Calculated properties

compound; symmetry; theory; result
cubic MgAuGe; F-43m; r²SCAN; "electron occupation of the 5d subshell per gold atom 9.7; occupied Au 5d band center relative to the Fermi level -5.35 eV; electron occupation of the 4s subshell per germanium atom 1.7; occupied Ge 4s band center relative to the Fermi level -8.32 eV; electron occupation of the 4p subshell per germanium atom 3.4; occupied Ge 4p band center relative to the Fermi level -2.92 eV"
rhombohedral Cs3Ac3ThSe8; R-3m; r2SCAN+rVV10; "electron occupation of the 5f subshell per thorium atom 0.6; centroid of the occupied Th 5f PDOS (E_VBM = 0) -0.47 eV; electron occupation of the 4p subshell per selenium atom 4.8; centroid of the occupied Se 4p PDOS (E_VBM = 0) -0.93 eV"
tetragonal C4H16Cl2N8NiS4; I4; r2SCAN+rVV10; "electron occupation of the 1s subshell per hydrogen atom 0.5; centroid of the occupied H 1s PDOS (E_VBM = 0) -8.76 eV; electron occupation of the 3p subshell per sulfur atom 4.4; centroid of the occupied S 3p PDOS (E_VBM = 0) -2.32 eV; electron occupation of the 3p subshell per chlorine atom 5.6; centroid of the occupied Cl 3p PDOS (E_VBM = 0) -2.66 eV"
hexagonal PuOs3B2; P6/mmm; r²SCAN; "electron occupation of the 2p subshell per boron atom 2.5; occupied B 2p band center relative to the Fermi level -4.49 eV"
Sr2InGaTe5; Cmc21; r2SCAN+rVV10; "electron occupation of the 5s subshell per tellurium atom 1.8; centroid of the occupied Te 5s PDOS (E_VBM = 0) -10.50 eV; electron occupation of the 5p subshell per tellurium atom 4.7; centroid of the occupied Te 5p PDOS (E_VBM = 0) -1.86 eV"
monoclinic CsCdMnCl6; C2; r2SCAN+U+rVV10; "electron occupation of the 3p subshell per chlorine atom 5.6; centroid of the occupied Cl 3p PDOS (E_VBM = 0) -1.81 eV"
ScAuAl; P-62c; r²SCAN; "electron occupation of the 3d subshell per scandium atom 1.8; occupied Sc 3d band center relative to the Fermi level -2.19 eV; electron occupation of the 5d subshell per gold atom 9.5; occupied Au 5d band center relative to the Fermi level -5.68 eV; electron occupation of the 3p subshell per aluminum atom 2.6; occupied Al 3p band center relative to the Fermi level -3.09 eV"
monoclinic ordered TaPtGa0.5Al0.5; Pm; r²SCAN; "electron occupation of the 4p subshell per gallium atom 2.6; centroid of the occupied Ga 4p PDOS (E_VBM = 0) -2.61 eV; electron occupation of the 3p subshell per aluminum atom 2.5; centroid of the occupied Al 3p PDOS (E_VBM = 0) -2.59 eV"
monoclinic CaMg5S6; C2/m; r²SCAN; "electron occupation of the 3p subshell per sulfur atom 5.5; centroid of the occupied S 3p PDOS (E_VBM = 0) -1.93 eV"
monoclinic Rb2MgPu2Se6; C2/m; r2SCAN+rVV10; "electron occupation of the 4p subshell per rubidium atom 6.0; centroid of the occupied Rb 4p PDOS (E_VBM = 0) -10.63 eV; electron occupation of the 6d subshell per plutonium atom 2.4; electron occupation of the 5f subshell per plutonium atom 5.1; centroid of the occupied Pu 5f PDOS (E_VBM = 0) -1.31 eV; electron occupation of the 4p subshell per selenium atom 4.7"
orthorhombic Ag2NiPO4; Pmn21; r2SCAN+U; "electron occupation of the 4d subshell per silver atom 9.9; occupied Ag 4d band center relative to the Fermi level -3.74 eV; electron occupation of the 3d subshell per nickel atom 8.2; occupied Ni 3d band center relative to the Fermi level -4.72 eV; electron occupation of the 3p subshell per phosphorus atom 1.0; occupied P 3p band center relative to the Fermi level -7.49 eV"
C18H22Cl4N10O3Re2; C2/m; r2SCAN+rVV10; "electron occupation of the 5d subshell per rhenium atom 4.7; centroid of the occupied Re 5d PDOS (E_VBM = 0) -3.75 eV; electron occupation of the 2p subshell per carbon atom 2.8; centroid of the occupied C 2p PDOS (E_VBM = 0) -5.98 eV; electron occupation of the 2p subshell per oxygen atom 4.7; centroid of the occupied O 2p PDOS (E_VBM = 0) -4.14 eV"
orthorhombic Ti3Ta; Pmm2; r²SCAN; "electron occupation of the 3d subshell per titanium atom 2.9; occupied Ti 3d band center relative to the Fermi level -1.35 eV; electron occupation of the 5d subshell per tantalum atom 4.2; occupied Ta 5d band center relative to the Fermi level -1.83 eV"
triclinic BaCu3V2O8(OH)2; P-1; r2SCAN+U; "electron occupation of the 2p subshell per oxygen atom 5.0; centroid of the occupied O 2p PDOS (E_VBM = 0) -2.87 eV; electron occupation of the 1s subshell per hydrogen atom 0.3; centroid of the occupied H 1s PDOS (E_VBM = 0) -7.24 eV"
Y3In3Al2; Cmcm; r²SCAN; "electron occupation of the 4d subshell per yttrium atom 2.1; occupied Y 4d band center relative to the Fermi level -1.69 eV; electron occupation of the 5s subshell per indium atom 1.0; occupied In 5s band center relative to the Fermi level -6.05 eV; electron occupation of the 5p subshell per indium atom 2.3; occupied In 5p band center relative to the Fermi level -2.56 eV"
tetragonal RbHgClF2; P4/mmm; r²SCAN; "electron occupation of the 4p subshell per rubidium atom 6.0; centroid of the occupied Rb 4p PDOS (E_VBM = 0) -9.35 eV; electron occupation of the 5d subshell per mercury atom 9.9; centroid of the occupied Hg 5d PDOS (E_VBM = 0) -5.01 eV; electron occupation of the 3p subshell per chlorine atom 5.7; centroid of the occupied Cl 3p PDOS (E_VBM = 0) -2.47 eV"
monoclinic BaInTe2; P21/c; r2SCAN+rVV10; "electron occupation of the 5p subshell per barium atom 6.0; occupied Ba 5p band center relative to the Fermi level -14.00 eV; electron occupation of the 5s subshell per indium atom 1.5; occupied In 5s band center relative to the Fermi level -4.78 eV; electron occupation of the 5p subshell per indium atom 1.6; electron occupation of the 5s subshell per tellurium atom 1.8"
monoclinic LiCu2BP2O8(OH)2; C2/c; r2SCAN+U; "electron occupation of the 3d subshell per copper atom 9.2; centroid of the occupied Cu 3d PDOS (E_VBM = 0) -3.06 eV; electron occupation of the 1s subshell per hydrogen atom 0.3; centroid of the occupied H 1s PDOS (E_VBM = 0) -6.82 eV; electron occupation of the 2p subshell per boron atom 1.1; centroid of the occupied B 2p PDOS (E_VBM = 0) -6.58 eV"
Y6InSe3; P21/m; r2SCAN+rVV10; "electron occupation of the 4d subshell per yttrium atom 2.1; occupied Y 4d band center relative to the Fermi level -2.16 eV; electron occupation of the 5s subshell per indium atom 1.2; occupied In 5s band center relative to the Fermi level -5.60 eV; electron occupation of the 5p subshell per indium atom 2.6; occupied In 5p band center relative to the Fermi level -1.52 eV"
Zn4P6N12Se; I-43m; r²SCAN; "electron occupation of the 3d subshell per zinc atom 10; centroid of the occupied Zn 3d PDOS (E_VBM = 0) -4.98 eV; electron occupation of the 3p subshell per phosphorus atom 1.4; centroid of the occupied P 3p PDOS (E_VBM = 0) -6.70 eV; electron occupation of the 2p subshell per nitrogen atom 4.5; centroid of the occupied N 2p PDOS (E_VBM = 0) -3.54 eV"
trigonal SrInBi; P3m1; r2SCAN+rVV10; "electron occupation of the 5s subshell per indium atom 1.5; centroid of the occupied In 5s PDOS (E_VBM = 0) -5.31 eV; electron occupation of the 5p subshell per indium atom 2.1; centroid of the occupied In 5p PDOS (E_VBM = 0) -2.70 eV; electron occupation of the 6s subshell per bismuth atom 1.7; centroid of the occupied Bi 6s PDOS (E_VBM = 0) -11.31 eV"
UOs3B2; P6/mmm; r²SCAN; "electron occupation of the 6d subshell per uranium atom 2.9; occupied U 6d band center relative to the Fermi level -3.00 eV; electron occupation of the 5f subshell per uranium atom 2.8; occupied U 5f band center relative to the Fermi level -1.20 eV; electron occupation of the 5d subshell per osmium atom 6.8; occupied Os 5d band center relative to the Fermi level -3.29 eV"
Sc3C2Sb; P63/mmc; r²SCAN; "electron occupation of the 3d subshell per scandium atom 1.7; electron occupation of the 2p subshell per carbon atom 3.5; occupied C 2p band center relative to the Fermi level -1.11 eV; electron occupation of the 5s subshell per antimony atom 1.7; occupied Sb 5s band center relative to the Fermi level -9.20 eV; electron occupation of the 5p subshell per antimony atom 3.5"
triclinic C13H18N4O2S; P-1; r2SCAN+rVV10; "electron occupation of the 2p subshell per carbon atom 2.7; centroid of the occupied C 2p PDOS (E_VBM = 0) -5.19 eV; electron occupation of the 1s subshell per hydrogen atom 0.6; centroid of the occupied H 1s PDOS (E_VBM = 0) -5.62 eV; electron occupation of the 2p subshell per oxygen atom 4.4; centroid of the occupied O 2p PDOS (E_VBM = 0) -4.75 eV"
CsTe4Se2; P1; r2SCAN+rVV10; "electron occupation of the 4p subshell per selenium atom 4.5; centroid of the occupied Se 4p PDOS (E_VBM = 0) -2.43 eV"
FrY2F7; Cmmm; r²SCAN; "electron occupation of the 4d subshell per yttrium atom 0.9; centroid of the occupied Y 4d PDOS (E_VBM = 0) -2.16 eV; electron occupation of the 2p subshell per fluorine atom 5.6; centroid of the occupied F 2p PDOS (E_VBM = 0) -1.40 eV"
orthorhombic Eu3Sc2O7; Cmc21; r²SCAN; "electron occupation of the 5d subshell per europium atom 1.1; occupied Eu 5d band center relative to the Fermi level -3.74 eV; electron occupation of the 4f subshell per europium atom 6.4; occupied Eu 4f band center relative to the Fermi level -0.93 eV; electron occupation of the 3d subshell per scandium atom 1.2; occupied Sc 3d band center relative to the Fermi level -3.88 eV"
tetragonal LiAcOS; P4/nmm; r²SCAN; "electron occupation of the 3p subshell per sulfur atom 5.0; centroid of the occupied S 3p PDOS (E_VBM = 0) -1.13 eV"
monoclinic YTa3N6; P21/m; r²SCAN; "electron occupation of the 4d subshell per yttrium atom 1.4; centroid of the occupied Y 4d PDOS (E_VBM = 0) -3.00 eV; electron occupation of the 5d subshell per tantalum atom 2.6; centroid of the occupied Ta 5d PDOS (E_VBM = 0) -4.20 eV; electron occupation of the 2p subshell per nitrogen atom 4.1; centroid of the occupied N 2p PDOS (E_VBM = 0) -3.16 eV"
hexagonal ordered Sc2Ge0.5Si0.5C; P-6m2; r²SCAN; "electron occupation of the 3d subshell per scandium atom 1.7; electron occupation of the 4s subshell per germanium atom 1.6; occupied Ge 4s band center relative to the Fermi level -7.94 eV; electron occupation of the 4p subshell per germanium atom 2.9; occupied Ge 4p band center relative to the Fermi level -1.99 eV; electron occupation of the 3p subshell per silicon atom 3.0"
tetragonal Ni2AgGa2; P4/mbm; r²SCAN; "electron occupation of the 3d subshell per nickel atom 8.9; occupied Ni 3d band center relative to the Fermi level -2.01 eV; electron occupation of the 4d subshell per silver atom 9.8; occupied Ag 4d band center relative to the Fermi level -5.25 eV; electron occupation of the 4s subshell per gallium atom 1.2; occupied Ga 4s band center relative to the Fermi level -7.36 eV"
Mg2RhPt; P4/mmm; r²SCAN; "electron occupation of the 4d subshell per rhodium atom 8.9; occupied Rh 4d band center relative to the Fermi level -1.77 eV; electron occupation of the 5d subshell per platinum atom 9.4; occupied Pt 5d band center relative to the Fermi level -3.15 eV"